* Cu (Fm-3m), under a constant hydrostatic pressure of 4 GPa, in tension along [100], other stresses relaxed, stress and strain counted from the hydrostatic state: r²SCAN (remark: past the first instability in r2SCAN) d(Cu–Cu) (most elongated Cu–Cu bond, tensile strain ε = 25%) 2.776 angstrom, d(Cu–Cu) (most elongated Cu–Cu bond, tensile strain ε = 27.5%) 2.809 angstrom, d(Cu–Cu) (most elongated Cu–Cu bond, tensile strain ε = 30%) 2.843 angstrom, d(Cu–Cu) (most elongated Cu–Cu bond, tensile strain ε = 32.5%) 2.877 angstrom, d(Cu–Cu) (most elongated Cu–Cu bond, tensile strain ε = 35%) 2.912 angstrom, d(Cu–Cu) (most elongated Cu–Cu bond, tensile strain ε = 37.5%) 2.947 angstrom